Zn/NiAl(110) (single adatom, bare surface); r2SCAN+rVV10 (remark: this method missed its lab check on barriers; a lower route may have been missed); lowest hopping diffusion barrier: 0.394 eV; hopping diffusion barrier along the second easiest direction: 0.527 eV
MeOH adsorbed on fluorinated bixbyite In2O3(111), with 10.1 F per nm², undissociated, 0.56 molecules/nm²; r2SCAN+rVV10 (remark: not checked against measurements; one of several forms of this termination); adsorption energy E_ads (negative = exothermic): -1.39 eV